First-principles data

DFT-LDA gives MoN (I4/mmm) a density of states within about 0.2 eV of the Fermi level of 0.473 states/eV per atom.
DFT (PBEsol) gives B2 TiRu a density of states within about 0.2 eV of the Fermi level of 0.254 states/eV per atom and a mean Fermi velocity of 7.098 10⁵ m/s.
DFT (PBE) predicts that Ge7C (P-43m, #215) (+3% isotropic strain within the (001) plane) has a density of states within about 0.2 eV of the Fermi level of 0.121 states/eV per atom.
DFT (PBEsol) predicts that Zn3Bi2 (Pn-3m, #224) (P = 1.5 GPa) (remark: doubtful) has a density of states within about 0.2 eV of the Fermi level of 0.264 states/eV per atom.
DFT-LDA gives CrBr2 (P-3m1) (at 3 GPa) a density of states within about 0.2 eV of the Fermi level of 0.970 states/eV per atom, a mean Fermi velocity of 2.019 10⁵ m/s, a spin polarisation near the Fermi level of 100 % and a largest spin moment on one atom of 3.998 μB.
DFT (PBEsol) gives Ru2HgSi (P4/mmm) (+1.2% uniaxial strain along [110]) a density of states within about 0.2 eV of the Fermi level of 1.078 states/eV per atom, a mean Fermi velocity of 3.120 10⁵ m/s, an energy relative to the unstrained cell of 1.225 meV/atom and a uniaxial stress, positive in tension of 2.522 GPa.
r2SCAN meta-GGA gives FeMnSSe (R3m, #160) (same cell size and shape as MgMnSSe) a density of states within about 0.2 eV of the Fermi level of 0.781 states/eV per atom, a mean Fermi velocity of 2.247 10⁵ m/s, a spin polarisation near the Fermi level of -44.24 % and a largest spin moment on one atom of 4.399 μB.
PW91 gives hexagonal TaB2 a density of states within about 0.2 eV of the Fermi level of 0.338 states/eV per atom and a mean Fermi velocity of 8.614 10⁵ m/s.
rev-vdW-DF2 gives AlCNi3 (Pm-3m, #221) (+4.5% uniaxial deformation along [110], cell otherwise fixed) a density of states within about 0.2 eV of the Fermi level of 0.440 states/eV per atom.
DFT (PBE) gives FeCoNi2 (F-43m, #216) a density of states within about 0.2 eV of the Fermi level of 1.051 states/eV per atom, a mean Fermi velocity of 2.401 10⁵ m/s, a spin polarisation near the Fermi level of -66.74 % and a largest spin moment on one atom of 2.639 μB.
RPBE predicts that RuNi3Si4 (Pm) has a density of states within about 0.2 eV of the Fermi level of 0.229 states/eV per atom.
DFT-LDA gives Mn6CuZnN2 (P4/mmm, #123) (remark: doubtful) a density of states within about 0.2 eV of the Fermi level of 1.231 states/eV per atom and a largest spin moment on one atom of 1.054 μB.
rSCAN gives C15 NaAu2 (P = 2.5 GPa) a density of states within about 0.2 eV of the Fermi level of 0.226 states/eV per atom.
DFT (PBE) gives Mg4CuSe5 (I4/mmm, #139) a density of states within about 0.2 eV of the Fermi level of 0.333 states/eV per atom.
r²SCAN+SOC gives ZrTiIr4 (F-43m, #216) a density of states within about 0.2 eV of the Fermi level of 1.029 states/eV per atom.
DFT (PBE) gives CrNbS4 (Cmmm, #65) a density of states within about 0.2 eV of the Fermi level of 0.430 states/eV per atom, a spin polarisation near the Fermi level of 42.12 % and a largest spin moment on one atom of 2.634 μB.
DFT (PBE) predicts that InBiS2 (P-6m2, #187) has a density of states within about 0.2 eV of the Fermi level of 0.233 states/eV per atom and a mean Fermi velocity of 3.826 10⁵ m/s.
DFT-LDA predicts that Co2PdNi3 (P3m1) (-4.5% biaxial strain in the (0001) plane) has a density of states within about 0.2 eV of the Fermi level of 1.122 states/eV per atom, a spin polarisation near the Fermi level of -68.15 % and a largest spin moment on one atom of 1.648 μB.
r2SCAN meta-GGA predicts that TaWSe4 (P-6m2, #187) has a density of states within about 0.2 eV of the Fermi level of 0.409 states/eV per atom.
DFT-LDA predicts that Ag2MnSn (Fm-3m, #225) (same cell size and shape as Ni2MnSn) has a density of states within about 0.2 eV of the Fermi level of 0.600 states/eV per atom, a mean Fermi velocity of 4.499 10⁵ m/s, a spin polarisation near the Fermi level of -49.48 % and a largest spin moment on one atom of 3.035 μB.
DFT (PBEsol) predicts that face-centered cubic Pd (ε_biax = +2% in the (001) plane, all other strains zero) has a density of states within about 0.2 eV of the Fermi level of 2.208 states/eV per atom, a mean Fermi velocity of 2.847 10⁵ m/s, an energy relative to the unstrained cell of 14.88 meV/atom and a mean in-plane stress, positive in tension of 7.587 GPa.
DFT (PBEsol) gives PtNiCu2 (C2/m) a density of states within about 0.2 eV of the Fermi level of 0.607 states/eV per atom, a mean Fermi velocity of 4.571 10⁵ m/s, a Drude plasma energy (mean over directions) of 5.827 eV and a resistivity times mean free path, ρλ (mean over directions) of 8.256 10⁻¹⁶ Ω m².
DFT (PBE) predicts that SnGe (P-3m1, #164) has a density of states within about 0.2 eV of the Fermi level of 0.228 states/eV per atom and a mean Fermi velocity of 4.360 10⁵ m/s.
DFT (PBE) predicts that HfWN2 (P-6m2) has a density of states within about 0.2 eV of the Fermi level of 0.291 states/eV per atom and a mean Fermi velocity of 2.696 10⁵ m/s.